DFT results

| Compound | Symmetry | Case | Functional | Result | lab value |
|---|---|---|---|---|---|
| CaO2 | Fm-3m | - | r2SCAN | density 2.918 g cm⁻³; average nearest-neighbor distance 2.370 Å; cell parameter a 5.474 Å; minimum nearest-neighbour distance for Ca 2.370 Å | CaO2 (I4/mmm): density 3.23 g/cm³ |
| Ir3Al | I4/mcm | - | PBEsol | density 18.02 g cm⁻³; average nearest-neighbor distance 2.527 Å; cell parameter a 5.227 Å; c 8.141 Å; ⟨dNN⟩ (Ir site, 12-fold coordination) 2.726 Å | - |
| Sn2SSeTe2 | P2 | - | PBEsol | density 5.497 g cm⁻³; average nearest-neighbor distance 2.623 Å | - |
| CuCsF6 | R-3 | - | HSE06 | density 3.586 g cm⁻³; average nearest-neighbor distance 1.932 Å; cell parameter a 7.904 Å; c 7.970 Å; ⟨dNN⟩ (Cu site, 6-fold coordination) 1.752 Å | - |
| Zr2TaSiGe | Pmc2_1 | - | r2SCAN | density 8.564 g cm⁻³; average nearest-neighbor distance 2.620 Å; cell parameter a 3.767 Å; b lattice parameter 13.83 Å; c 6.910 Å; ⟨dNN⟩ (Zr site, 6-fold coordination) 2.787 Å | - |
| Sn3Pd12Cr | P4/mmm | - | PBEsol | density 11.42 g cm⁻³; average nearest-neighbor distance 2.764 Å; cell parameter a 3.954 Å; c 15.67 Å; ⟨dNN⟩ (Pd site, 12-fold coordination) 2.788 Å | - |
| Ba2CaMgCd2Sb2As2 | Cm | - | HSE06 | density 5.333 g cm⁻³; average nearest-neighbor distance 2.952 Å; cell parameter a 18.54 Å; b lattice parameter 4.508 Å; c 7.131 Å; interaxial angle β in the conventional cell 90.50 ° | - |
| Zr2As2Te | Immm | - | r2SCAN | density 5.767 g cm⁻³; average nearest-neighbor distance 2.735 Å; cell parameter a 3.952 Å; b lattice parameter 5.349 Å; c 12.53 Å; ⟨dNN⟩ (As site, 4-fold coordination) 2.683 Å | - |
| AgNa2Cl | Cmcm | - | PBEsol | density 3.284 g cm⁻³; average nearest-neighbor distance 2.743 Å; cell parameter a 3.947 Å; b lattice parameter 23.36 Å; c 4.152 Å; average first-shell bond length around the Na site 2.960 Å | - |
| Zn2Pb2SeTe3 | P3m1 | - | r2SCAN+rVV10 | density 5.869 g cm⁻³; average nearest-neighbor distance 2.729 Å; cell parameter a 4.202 Å; ⟨dNN⟩ (Pb site, 3-fold coordination) 2.974 Å | - |
| Ti6Co4Si3Ge3 | Amm2 | - | r2SCAN | density 6.175 g cm⁻³; average nearest-neighbor distance 2.374 Å; cell parameter a 12.31 Å; b lattice parameter 3.708 Å; c 9.721 Å; average first-shell bond length around the Ti site 2.934 Å | - |
| CuNi7N2 | P4/mmm | - | r2SCAN | density 8.188 g cm⁻³; average nearest-neighbor distance 2.005 Å; cell parameter a 3.708 Å; c 7.408 Å; average first-shell bond length around the Ni site 2.233 Å | - |
| NbZrCAs | P-3m1 | P-3m1 ordered phase, 15% dissimilar pairs | r2SCAN | density 7.336 g cm⁻³; average nearest-neighbor distance 2.399 Å; cell parameter a 3.407 Å; c 24.41 Å | - |
| LiK2Rb3P2 | R-3m | - | HSE06 | density 2.583 g cm⁻³; average nearest-neighbor distance 3.057 Å; cell parameter a 5.745 Å; c 27.23 Å; average first-shell bond length around the P site 2.379 Å | - |
| Ca2Cd4Zn3Ga | P-4m2 | - | r2SCAN | density 5.975 g cm⁻³; average nearest-neighbor distance 2.791 Å; cell parameter a 4.296 Å; c 11.98 Å; average first-shell bond length around the Cd site 2.723 Å | - |
| Cu4Pt3Co | C2/m | - | r2SCAN | density 14.17 g cm⁻³; average nearest-neighbor distance 2.602 Å; cell parameter a 17.07 Å; b lattice parameter 2.692 Å; c 4.598 Å; interaxial angle β in the conventional cell 94.84 ° | - |
| BiZn2Pd8 | C2/m | - | r2SCAN | density 11.56 g cm⁻³; average nearest-neighbor distance 2.619 Å; cell parameter a 13.98 Å; b lattice parameter 4.085 Å; c 6.267 Å; interaxial angle β in the conventional cell 107.0 ° | - |
| Zn2AuPd5Ca8 | Fmm2 | Fmm2 ordered phase, 50% dissimilar pairs | r2SCAN | density 5.037 g cm⁻³; average nearest-neighbor distance 2.834 Å; cell parameter a 8.124 Å; b lattice parameter 8.789 Å; c 21.80 Å | - |
| Cu2Pd2In3Sn | Pmm2 | - | r2SCAN | density 9.169 g cm⁻³; average nearest-neighbor distance 2.701 Å; cell parameter a 3.303 Å; b lattice parameter 4.252 Å; c 10.36 Å | - |
| PbGe6S2Se5 | C2/m | - | PBEsol | density 5.988 g cm⁻³; average nearest-neighbor distance 2.671 Å; cell parameter a 12.99 Å; b lattice parameter 3.938 Å; c 11.99 Å; interaxial angle β in the conventional cell 94.89 ° | - |
| MgCoC4N4Se4 | I-4 | - | PBEsol | density 2.836 g cm⁻³; average nearest-neighbor distance 1.506 Å; cell parameter a 11.11 Å; c 4.773 Å; ⟨dNN⟩ (Mg site, 4-fold coordination) 2.611 Å | - |
| Cu3Li | Pm-3m | - | r2SCAN | density 7.117 g cm⁻³; average nearest-neighbor distance 2.535 Å; cell parameter a 3.586 Å; ⟨dNN⟩ (Li site, 12-fold coordination) 2.535 Å | - |
| IrFeAs | P-62m | - | PBEsol | density 12.70 g cm⁻³; average nearest-neighbor distance 2.401 Å; cell parameter a 6.290 Å; c 3.698 Å; ⟨dNN⟩ (Ir site, 12-fold coordination) 2.712 Å | - |
| CoAg2Mo | Cmcm | - | PBEsol | density 10.40 g cm⁻³; average nearest-neighbor distance 2.509 Å; cell parameter a 5.135 Å; b lattice parameter 10.70 Å; c 4.310 Å; ⟨dNN⟩ (Ag site, 12-fold coordination) 2.802 Å | - |